First-principles data

Compound & Space group & System & Method & Remark & Result \\
\hline
BaSrHf2O6 & P4/mmm & +1% biaxial strain in the (001) plane & PBE & - & electron effective mass m* 0.49 m0 \\
Co3Ge2 & P-6m2 & - & optB88-vdW & - & magnetic moment 0.36 Bohr magnetons per atom \\
lead metasilicate (PbSiO$_3$) & Pm$\bar{3}$m, cubic & +4.5% [001]/[110] shear strain & HSE06 & - & computed energy band gap 2.78 eV \\
CdHg$_3$STe$_3$ & Pmm2, orthorhombic & - & Stillinger-Weber (force field) & without LO-TO splitting & highest Γ-point phonon frequency 326 1/cm \\